EAM (force field) gives a (010)-oriented orthorhombic Co2PtNi3 surface (Amm2) (slab thickness = 6.4 Å) a surface energy of 2.38 J/m².

DFT (PBEsol) predicts that a (100)-oriented tetragonal MgPt2Ni surface (I4/mmm) (slab thickness = 7.8 Å) has a surface energy of 1.89 J/m².

DFT (PBEsol) predicts that a (100)-oriented monoclinic ordered Hf0.5Ti0.5Ni surface (P21/m) (slab thickness = 14.2 Å) has a surface energy of 1.90 J/m².

r2SCAN meta-GGA predicts that a (100)-oriented orthorhombic Hf2Co2Zn surface (Immm) (slab thickness = 8.0 Å) has a surface energy of 2.17 J/m².

HISS gives a (10-11)-oriented rhombohedral Au4Zn surface (R-3m) (slab thickness = 10.0 Å) (remark: doubtful: it includes the strain energy of another functional's geometry) a surface energy of 1.00 J/m².

HSE06 hybrid DFT gives the (100) surface of SrGeV2O8 (C2/m) (8.4 Å film) a surface energy of 1.87 J/m².

vdW-DF-cx gives a (10-10)-oriented rhombohedral Hf2Te3 surface (R-3) (slab thickness = 7.9 Å) (remark: doubtful: it includes the strain energy of another functional's geometry) a surface energy of 0.82 J/m².

optB88-vdW predicts that a (10-10)-oriented hexagonal Ca2Pd6Sb3 surface (P-62m) (slab thickness = 19.7 Å) (remark: doubtful: it includes the strain energy of another functional's geometry) has a surface energy of 0.80 J/m².

DFT (PBEsol) gives a (100)-oriented tetragonal AgTaO3 surface (P4/mbm) (slab thickness = 8.3 Å) a surface energy of 1.11 J/m².

PET-OMAD-S (machine-learned potential) predicts that a (11-20)-oriented hexagonal Ba3SnN surface (P63/mmc) (slab thickness = 11.3 Å) has a surface energy of 0.34 J/m².

SevenNet-l3i5 (machine-learned potential) predicts that a (101)-oriented tetragonal Y2ScCu3 surface (P4/mmm) (slab thickness = 15.9 Å) has a surface energy of 1.10 J/m².

MACE-MPA-0 (machine-learned potential) gives a (110)-oriented cubic Ba2IrO6 surface (Fm-3m) (slab thickness = 11.4 Å) a surface energy of 0.32 J/m².

DFT (PBEsol) gives a (101)-oriented tetragonal MgTi surface (P4/nmm) (slab thickness = 8.2 Å) a surface energy of 1.43 J/m².

optB88-vdW gives a (100)-oriented tetragonal SrAu2Ag2 surface (I4/mmm) (slab thickness = 4.1 Å) (remark: doubtful: it includes the strain energy of another functional's geometry) a surface energy of 0.97 J/m².

vdW-DF2 gives the (010) surface of Pt5AgZn6 (Cmmm) (6.0 Å film) (remark: doubtful: it includes the strain energy of another functional's geometry) a surface energy of 0.71 J/m².

r2SCAN+rVV10 gives the (100) surface of SrCo2GeN (Cmcm) (5.8 Å film) a surface energy of 1.77 J/m².

MACE-MPA-0 (machine-learned potential) predicts that a (010)-oriented orthorhombic Ti2NbB4 surface (Immm) (slab thickness = 8.1 Å) has a surface energy of 3.21 J/m².

PET-MAD-S 1.6 (machine-learned potential) gives the (0001) surface of Nb3N2 (R-3c) (10.3 Å film) a surface energy of 2.88 J/m².

r2SCAN meta-GGA predicts that a (10-10)-oriented hexagonal Ni3Sn surface (P63/mmc) (slab thickness = 4.5 Å) has a surface energy of 1.44 J/m².

HISS predicts that a (0001)-oriented hexagonal MnNi3 surface (P63/mmc) (slab thickness = 6.1 Å) (remark: doubtful: it includes the strain energy of another functional's geometry) has a surface energy of 1.11 J/m².

PET-MAD-S 1.6 (machine-learned potential) gives a (11-20)-oriented hexagonal SrCuAs surface (P63/mmc) (slab thickness = 4.2 Å) a surface energy of 0.91 J/m².

PET-OMAD-S (machine-learned potential) predicts that the (110) surface of TiHfNbC3 (I4mm) (6.7 Å film) has a surface energy of 1.80 J/m².

DFT-LDA predicts that a (001)-oriented orthorhombic Li9BiSb2 surface (Immm) (slab thickness = 20.8 Å) (remark: doubtful: it includes the strain energy of another functional's geometry) has a surface energy of 0.64 J/m².

HISS gives a (110)-oriented monoclinic BaAg3Sb2 surface (C2/m) (slab thickness = 8.8 Å) (remark: doubtful: it includes the strain energy of another functional's geometry) a surface energy of 0.56 J/m².

HSE06 hybrid DFT predicts that the (110) surface of LaYAgZn (F-43m) (15.5 Å film) (remark: doubtful: it includes the strain energy of another functional's geometry) has a surface energy of 0.92 J/m².

PBEsol+D3(BJ) predicts that the (100) surface of SrCl4 (P-1) (20.3 Å film) (remark: doubtful: it includes the strain energy of another functional's geometry) has a surface energy of 0.28 J/m².

r2SCAN meta-GGA gives a (110)-oriented tetragonal PtAg5 surface (P4/mmm) (slab thickness = 4.0 Å) a surface energy of 1.22 J/m².

r2SCAN+SOC predicts that the (100) surface of Sr2InSn (P21/m) (18.7 Å film) (remark: doubtful: it includes the strain energy of another functional's geometry) has a surface energy of 0.71 J/m².

TM predicts that the (110) surface of TaCu2Al (P4/mmm) (10.1 Å film) (remark: doubtful: it includes the strain energy of another functional's geometry) has a surface energy of 2.27 J/m².

PET-MAD-S 1.6 (machine-learned potential) gives a (110)-oriented orthorhombic Ta2NbAsP2 surface (Amm2) (slab thickness = 9.5 Å) a surface energy of 2.74 J/m².

mBEEF gives a (100)-oriented tetragonal La2Pd2Te surface (P4/mbm) (slab thickness = 7.8 Å) (remark: doubtful: it includes the strain energy of another functional's geometry) a surface energy of 0.88 J/m².

r2SCAN meta-GGA predicts that a (110)-oriented tetragonal ZrTi4Co surface (P4/mmm) (slab thickness = 6.3 Å) (remark: doubtful) has a surface energy of 1.85 J/m².